Computed values

GaAl3As2SbP in #6 by GGA-PBEsol → speed of sound (longitudinal, polycrystalline) 5.493 km/s, aggregate shear-wave velocity VS 3.105 km/s, Debye temperature (elastic) 358.3 K
Mn2Ge(10-10) in #189, film 16.7 angstroms in thickness by MACE-MPA-0 (machine-learned potential) → surface energy σ 1.60 J/m^2
V2Pt(001) in #139, film 11.8 angstroms in thickness by r2SCAN meta-GGA → electron work function 4.85 eV
Ti3RhPt2 in P4/mmm, (101) surface, 10.9 Å film by WC (remark: doubtful: it includes the strain energy of another functional's geometry) → surface energy σ 2.57 J/m^2
NbWSi2C4 in #156, neutral Si vacancy (site 1 of 2), periodic cell with 32 atoms by r2SCAN meta-GGA → D(E) averaged from about 0.4 eV below to about 0.4 eV above EF 0.385 states/eV per atom
LiCa2RuO6 in #14, neutral Li antisite on the Ru site, periodic cell with 40 atoms by GGA-PBEsol → D(E) averaged from about 0.4 eV below to about 0.4 eV above EF 0.361 states/eV per atom, spin polarisation of the electronic states near the Fermi level -45.31 %, M_tot per cell 3.013 μ_B, maximum local spin moment 0.554 μ_B
LiBaP(11-20) in #194, film 9.0 angstroms in thickness by r2SCAN meta-GGA → surface energy σ 0.76 J/m^2
W2S3Se in #156, substitutional Ta on the W site (next to 3 S and 3 Se), with 25% tantalum by r2SCAN+rVV10 (remark: doubtful: the moment doesn't fit the electron count, so bands are partly filled on this k-mesh) → M_tot per cell 0.719 μ_B, maximum local spin moment 0.401 μ_B
Ti2RuAu in #123, substitutional Ta on the Ti site, substituted fraction x = 1/16 by r2SCAN+SOC → D(E) averaged from about 0.4 eV below to about 0.4 eV above EF 0.770 states/eV per atom
Co7RhZn4B4 in #1 by r2SCAN meta-GGA → crystallographic density Dx 8.443 g/cc, mean nearest-neighbor separation 2.092 Å, lattice parameter a 5.397 Å, b 5.777 Å, c-axis lattice parameter 5.966 Å, avg. distance from Rh to its 3 NNs 2.100 Å
FePdNi4 in C2/m, (100) surface, 11.3 Å film by PBEsol+DMFT → long-time d-shell moment in the paramagnet (maximum over sites) 2.636 μ_B, maximum instantaneous local moment of a d shell 2.817 μ_B
BaSr2Lu4O9 in #146 by MACE-MPA-0 (machine-learned potential) → polycrystalline shear modulus in the Voigt-Reuss-Hill approximation 59.36 GPa, E_Hill 152.2 GPa, elastic stiffness c11 210.6 GPa, elastic stiffness c12 86.07 GPa, elastic stiffness c13 55.30 GPa, elastic stiffness c33 231.1 GPa
HfSe in #109, substitutional Bi on the Hf site, substituted fraction x = 1/18 by r2SCAN meta-GGA (remark: doubtful: the moment doesn't fit the electron count, so bands are partly filled on this k-mesh) → computed electronic gap between occupied and empty levels 0.000 eV
SrFe2P2(101) in #139, film 10.7 angstroms in thickness by r2SCAN meta-GGA (remark: doubtful) → magnetic moment 0.31 Bohr magnetons per atom
V2CSn MAX phase in P63/mmc, (11-20) surface, 7.7 Å film by rev-vdW-DF2 → electron work function 4.17 eV
Co2FeSi in #225, substitutional Pd on the Si site, substituted fraction x = 1/8 by r2SCAN meta-GGA → lattice parameter a 5.605 Å, ⟨dNN⟩ (dopant site, 8-fold coordination) 2.530 Å, change in average atomic volume 0.389 %